Calculated properties

L12 SnPt3 in Pm-3m, no. 221 ((110) in-plane biaxial strain of -0.75%) was studied in PBEsol (remark: without LO-TO splitting), where its highest Γ-point phonon frequency equals 180 cm⁻¹.
Li3FeB3O7 in P-1 was studied in PBE+U, where its formation energy per atom equals -2.6 eV/atom.
Within HSE03, Sn3Ga3CaSr2H3 in R3, no. 146 is found to have a calculated E_gap of 0.7 eV.
CrVSr2O5 in Ima2, no. 46 was studied in PBE+U, where its mean atomic volume equals 14 Å^3/atom.